Calculated properties

Formula, Space group, Case, Functional, Remark, Result
europium-doped tetragonal ZrO2 (space group P42/nmc) with Eu on 6.25% of its cation sites and compensating vacancies on 1.56% of its O sites, -, "stress-free, Zr30Eu2O63 SQS supercell, one configuration", HSE06 on r2SCAN+rVV10 geometries, not checked against measurements; 4f levels left out, calculated E_gap (counting any defect levels) 5.7 eV
aqueous [Ni(NH3)5(H2O)]³⁺, -, "octahedral, doublet", B3LYP-D4/C-PCM with no outer waters, -, oxygen–hydrogen bond length for the most positive hydrogen 0.972 Å; zero-point vibrational energy (ZPVE) 585.1 kJ/mol; CN of Ni 6
uncovered (110) face of tantalum, -, "surface Ta atom (bonded to 10 Ta, and to N of the adsorbate; 0.4 Å above the adsorbate-free surface's top heavy atom) beside intact adsorbed SiMe3(NHSiMe3), 0.81 nm⁻² coverage", r2SCAN+rVV10, -, shortest Ta–Ta bond length 2.86 Å; upper end of the Ta–Ta bond-length range 3.52 Å; substrate–adsorbate bond distance d(Ta–N) 2.39 Å
"bare tetragonal SrTiO3(001), TiO2-ended", -, "ordered monolayer of the sulfonic acid C6H6O3S (R-SO3H → RSO3* + H*, R = phenyl, H* on a surface anion), molecules packed at 3.3 per nm², 1 to a cell", rev-vdW-DF2, this kind of calculation missed its lab check; such tilts were far too large, inclination of the molecular tails to the surface normal 41 °
otherwise H-covered Ge(001)-2×1, -, "reaction P(SiH3)3(g) → P(SiH3)2* + SiH3* (dissociative adsorption) at the two atoms of one dimer (bare Ge and bare Ge), 2.56 nm² cell", HSE06-D3(BJ)//r2SCAN+rVV10 with a ωB97M-V cluster correction, r2SCAN+rVV10 missed its lab check on barriers, ΔE‡ (from the adsorbed state) 0.79 eV; ETS relative to separated reactants -0.79 eV; reverse reaction barrier 1.53 eV
the aqueous equilibrium [Ti(H2O)6]³⁺ + NH2OH ⇌ [Ti(NH2OH)(H2O)5]³⁺ + H2O, -, "ligand, in any protonation state: hydroxylamine", ωB97M-V/SMD//B3LYP-D4 with 12 explicit outer waters, this method missed its lab check; the method's mean absolute error on like measurements is 2.5 log units, log10 of the association constant at 25 °C 3.7; ΔrG⦵(25 °C) -21.3 kJ/mol
Cu, Fm-3m, "ordered alloy with Mg on 1 of 16 Cu sites, neutral Cu15Mg cell of symmetry Im-3m, in tension along [110], other stresses relaxed", DFT (r2SCAN), -, lateral strain normal to both the tensile axis and [001] at 8.1% elongation 2.2 %; lateral strain normal to both the tensile axis and [001] at 8.8% elongation 2.5 %; lateral strain normal to both the tensile axis and [001] at 10% elongation 3.5 %
single Cd atom on freestanding 1T-HfSe2 monolayer with two Se vacancies at nearest sites on opposite faces, -, at its final position after adsorption, r2SCAN+rVV10, the spin state depends on the k-mesh, μ_Cd (Hirshfeld) 0.00 μ_B; net magnetic moment (spin) 0.0 μ_B
the reaction Ta(CH3NCH2)(N(CH3)2)4* → Ta(N(CH3)2)4* + CH3NCH2* on N-terminated ε-TaN(10-11), -, -, rev-vdW-DF2, this method puts whole depositions too far uphill, reaction energy for separately adsorbed reactants and products -2.31 eV
the reaction NH3* + Br* → NH2* + HBr* on Hf/N-terminated HfN(100), -, -, r2SCAN+rVV10//rev-vdW-DF2, "the same calculation in rev-vdW-DF2 missed its lab check; freeing the products takes more than this barrier; only an estimate, as no saddle converged; a reactant or product has no intact minimum", ΔE‡ from the separately adsorbed reactants 2.26 eV
substitutional tin on the silicon site in the vicinity of the polar-face 4H-SiC/SiO2 interface, -, "1.2 Å into the amorphous SiO2 from interface 2, the C face, (000-1), of 4H-SiC against SiO2, at a site bonded to 1 C + 3 O, Fermi level at the VBM of 4H-SiC, against grey Sn and Si", hybrid DFT (HSE06), one site in one model; includes a wider rearrangement of the stack; its depth differs with its charge; a hybrid's energy for a metal is a doubtful reference; not checked against measurements, defect formation energy E_f for q = -1 7.87 eV; defect formation energy E_f for q = -2 10.70 eV
zinc-blende InP, F-43m, "interstitial Ta, in the lowest form on its migration path", hybrid DFT (HSE06), the same calculation in r2SCAN missed its lab check, "min eig(Pij), elastic dipole tensor, q = +4, EF − E_VBM = 0 (positive for expansion) 14.6 eV; middle principal elastic dipole moment at charge +4, Fermi level at VBM (sign convention: positive expands the crystal) 15.0 eV; maximum eigenvalue of the elastic dipole tensor Pij for q = +4 and EF = E_VBM (positive = expansive) 16.6 eV"
the reaction CoH(PF3)4* → Co(PF3)4* + H* on Si-terminated CoSi2(111) precovered with 5.4 Cl per nm², -, 1.49 nm² cell, RPBE//rev-vdW-DF2, "only an estimate, as no saddle converged; the reactant is unbound in this method, so this means little", "forward barrier Ea,fwd, referenced to the adsorbed reactant 1.08 eV"
gas-phase dissociative ionization e⁻ + Nb(SiMe3)Cl4 → Nb(SiMe3)Cl3 + Cl⁺ + 2 e⁻, -, -, r2SCAN-D4//ωB97X-D3(BJ), not checked against measurements, 0 K thermochemical limit for the reaction 16.54 eV
β-Ga2O3, C2/m, "Li on Ga's site next to S on O's site, charge +2, at a 6-fold site of Ga and a 4-fold site of O, C1 but nearly Cs symmetry, local vibrational mode: the 2nd highest of 2, an asymmetric O-S-O stretch", DFT (r2SCAN), "its lab check passed, but had no case like this", vibrational frequency in the harmonic approximation 867 cm-1; harmonic wavenumber ω for the ³⁴S-labeled defect (³⁴S replacing its own ³²S) 859 cm-1
gas-phase abstraction reaction of Cl atoms with RhH(PF3)4 to give Rh(PF3)4 and HCl, -, -, r2SCAN-D4//ωB97X-D3(BJ), the same calculation in ωB97M-V missed its lab check on activation energies, enthalpy of the doublet transition state relative to the separated reactants at 298 K -83.8 kJ/mol
adsorbed Si2H6 on Si-terminated Mo3Si(110) carrying 17.7 pre-adsorbed F per nm², -, slab cell with a surface area of 1.35 nm², r2SCAN+rVV10//rev-vdW-DF2, the same calculation in rev-vdW-DF2 missed its lab check on clean surfaces; the surface itself rearranges; it may split as it lands, "surface binding energy of the adsorbate, Eb (negative if bound) -0.28 eV"
ordered Hf0.5Zr0.5O2, Pc, "C_{O}-La_{Hf} associate, chemically ordered alloy, most stable configuration at every charge state", hybrid DFT (HSE06), the pair may not be bound; not checked against measurements, "min eig(Pij), elastic dipole tensor, q = -3, EF − E_VBM = 0 (positive for expansion) 22.7 eV; middle principal elastic dipole moment at charge -3, Fermi level at VBM (sign convention: positive expands the crystal) 35.8 eV; maximum eigenvalue of the elastic dipole tensor Pij for q = -3 and EF = E_VBM (positive = expansive) 43.2 eV"
protonolysis reaction WHCl5(g) + H2(g) → WH2Cl4(g) + HCl(g), -, -, transition-state theory with Eckart tunneling on PBE0-D3(BJ)//ωB97X-D3(BJ), the same calculation in ωB97M-V missed its lab check on rates; a lower saddle may exist, log₁₀[k∞(100 °C)/(cm³ molec⁻¹ s⁻¹)] -23.3; log₁₀[k∞(200 °C)/(cm³ molec⁻¹ s⁻¹)] -20.9; log₁₀[k∞(300 °C)/(cm³ molec⁻¹ s⁻¹)] -19.4; log₁₀[k∞(400 °C)/(cm³ molec⁻¹ s⁻¹)] -18.3
bare Ir(111), -, "band of the C-C stretch of CH bonded to two C and Pt (the 2nd highest in wavenumber of 3 such; one mode per cell) at the reacting site after the step Pt(MeCp)Me3 → C9H15Pt* + H* (Pt(MeCp)Me3 dissociates at a C-H bond of the ring's methyl), 1.0 nm² cell", r2SCAN+rVV10, not checked against measurements; the product may have lower forms, per-cell infrared absorption intensity for light polarized normal to the surface 4.2 km/mol
Si0.5Ge0.5(100)-(2×1):F (one F per dimer atom), -, "etch step (*GeF)(*Si)2SiF + F2(g) → (*Si)2SiF2 + *GeF2 (F2 breaking the Si-Ge dimer bond), initial d(Si–F) = 1.59 Å, d(Si–Si) = 2.35 and 2.35 Å, d(Si–Ge) = 2.47 Å at the reacting Si, 2.47 Å bond cleaved, 1.22 nm² supercell", rev-vdW-DF2//r2SCAN+rVV10, not checked against measurements; one random arrangement of the alloy, reaction energy from separated reactants to product -7.26 eV
RuCpEt(CO)2 adsorbed on bare β-Mo2N(001), -, "coverage 0.69 per nm², intact", r2SCAN+rVV10, "partly dissociated, with a bond stretched by over 18%; the surface is metastable, as it has a lower form", ΔWF on adsorption 0.15 eV
amorphous In-Ga-O (In:Ga = 1:5) containing one interstitial O2 molecule, -, "at a void-edge site hosting molecular O2 (S = 1) at q = 0, neither O coordinated to a metal", HSE06 (relaxed in HSE06), "a learned potential made the glass; not checked against measurements, and a related check on crystals missed; one site in one model", defect correlation energy U_eff 0.67 eV
polar Pca2₁ Hf0.5Zr0.5O2 containing Er on 6.25% of cation sites together with compensating O-site vacancies on 1.56% of O sites, -, "uniform switching through the tetragonal structure, (001) film, ε_biax = +2%, one quasirandom Hf15Zr15Er2O63 cell", DFT (LDA), "not checked against measurements; the tetragonal structure is no minimum here, so the path may pass by others", activation barrier for ferroelectric switching 45.7 meV per formula unit; total energy change on polarization reversal with the dopant configuration frozen 11.8 meV per formula unit; half the switched polarization along c 46.3 μC/cm2